Crystal & Case & Method & Remark & Surface energy σ [J/m^2] \\
\hline
L12 Fe$_{3}$Ni & (111) face, 8.0 Å film & PET-OMat-S (machine-learned potential) & - & 2.13 \\
face-centered cubic rhodium & (311) face, 9.1 Å film & r2SCAN+rVV10 & doubtful: it includes the strain energy of another functional's geometry & 3.02 \\